[band alignment in G0W0 (on r²SCAN's bands)] (011̄2) ScAlCO surface [R3̄m, #166]: G0W0 ionization potential of the most stable surface = 4.03 eV, one-shot GW electron affinity at the most stable facet = 2.50 eV
[DFT (r2SCAN)] (012) NiPt₃Si₄ surface [P2₁/m, #11], without spin polarization: surface formation energy = 1.30 J/m2
[r²SCAN+U] Co₃In₂O₈ [C2/m, #12]: bulk elastic modulus = 198 GPa
[DFT (r2SCAN)] ScGaO₃ [C2/m, #12]: high-frequency dielectric constant ε∞ (r2SCAN) = 3.85
[RPBE] Nb5Os [Cmmm], (001) surface (remark: on the Nb side of (001), nearest to Nb): Ea(N₂(g) dissociative adsorption, RPBE) = 0.04 eV
[DFT (r2SCAN)] Mg₂IrGa₃ [P6₃/mmc, #194]: volume per atom = 16.3 Å³/atom
[DFT (r2SCAN)] (0001) Fe₄CoGa₂ surface [R3̄m, #166], different surface termination: surface formation energy = 1.76 J/m2
[DFT (r2SCAN)] Ba₂InNbO₆ [Fm3̄m, #225]: hole polaron level depth (ε_pol − E_VBM) = 1.48 eV, STH binding energy = 0.407 eV
[r²SCAN+U] Mg₂₄Ni₇VO₃₂ [Pm3̄m, #221]: largest atom-resolved magnetic moment = 2.25 Bohr magnetons, saturation magnetization = 0.10 T, energy of the lowest non-ferromagnetic order relative to the ferromagnetic state = -104 meV per magnetic atom
[DFT (r2SCAN)] Ni5GeSi [P4/mmm], (113) surface (remark: on (113), next to Ni): dissociation barrier of adsorbed H₂O (r2SCAN) = 0.84 eV, ΔE‡_diss from H₂O(g) (r²SCAN) = 0.10 eV, r2SCAN final-state (FS) energy of H₂O split into neighbouring adsorbates = -0.69 eV, r2SCAN transition-state energy for H₂O dissociation = 0.096 eV
[r²SCAN+rVV10] Cs3Ag2Hg7 [I4/mmm]: calculated VBM–CBM gap = 0.00 eV
[DFT (r2SCAN)] Zr3VFe8 [P3m1]: magnetization M = 1.15 μB per atom
[DFT (r2SCAN)] (202̄1) TiCoGe surface [P6̄2m, #189]: surface formation energy = 1.96 J/m2
[DFT (r2SCAN)] CaAl2Si2-type BaCd₂As₂: magnetization M = 0.00 μB per atom
[r²SCAN+rVV10] (0001) Mg₃In surface [R3̄m, #166]: surface formation energy = 0.64 J/m2
[the study of doping limits (r²SCAN, against HSE06's band edges)] AgMgGaTe₃ [Cm, #8]: E_CBM − E_pin for n-type doping = 0.26 eV, E_pin(p-type) − E_VBM = -0.04 eV
[DFT (r2SCAN)] RbCuPdSe5 [P21/m]: rigidity modulus = 14 GPa, Young's modulus = 35 GPa
[DD-RSH-CAM with spin-orbit coupling] Lu₆Ge₄O₁₇ [P2/c, #13]: calculated VBM–CBM gap = 7.16 eV
[G0W0 with spin-orbit coupling] monoclinic AlNbO₄: calculated VBM–CBM gap = 5.44 eV
[r²SCAN0] Ba₉Ca₁₇MgO₂₇ [P3m1, #156]: ΔHf = -2.94 eV atom⁻¹
[DFT-PBEsol] (111) LiIn surface [Fd3̄m, #227]: surface formation energy = 0.53 J/m2
[DFT (r2SCAN)] ZrNb3Al2C2 [P3m1]: density = 6.13 g cm⁻³, signed distance to the hull of all other phases (positive above) = 40 meV per atom, cohesive energy per atom = 6.55 eV atom⁻¹, DOS(EF) = 0.40 per eV per atom
[DFT (r2SCAN)] PdN6O14 [P21/c]: volume per atom = 13.6 Å³/atom
[DFT (r2SCAN)] Zr₄AlSnC₂ [P6̄m2, #187]: rigidity modulus = 95 GPa, Young's modulus = 231 GPa